hybrid DFT (HSE06) run on V4Mo5 [C2/m], (110) slab, 3.7 Å film finished: DOS within ~0.2 eV of EF = 0.704 states/eV per atom
HSE06+D3(BJ) run on TaW3S2Se6 [P-6m2], P_Se defect (site 1 of 3), 1 in 18 finished: DOS within ~0.4 eV of EF = 0.135 states/eV per atom
MACE-MPA-0 (machine-learned potential) run on CaY2Cu2Al7 [R-3m], Cd_Al defect (6-fold site), 1 in 28 finished: energy of substitution = 0.50 eV
DFT (r2SCAN) run on Ca6HfS8 [Fm-3m], neutral Ca vacancy, 30-atom cell, from the pure elements finished: defect formation energy = 7.99 eV
DFT (r2SCAN) run on SnC7 [P-43m] finished: volume = 8.1 Å³ per atom
r2SCAN+D3(BJ) run on CaMgLa4Zn6 [I4/mmm] finished: volume = 24.0 Å³ per atom
DFT (r2SCAN) run on GaAl6P3As4 [C2/m], Zn_Al defect (next to 5 As and 1 P), 1 in 18 finished: DOS within ~0.4 eV of EF = 0.347 states/eV per atom
DFT (r2SCAN) run on Al4Se3S2 [C2/m] finished: a = 12.42 Å, unit-cell edge length b = 3.658 Å, lattice constant c = 9.108 Å, mass per unit volume = 3.853 g cm⁻³, average nearest-neighbor distance = 2.491 Å, conventional unit cell angle β = 121.6 deg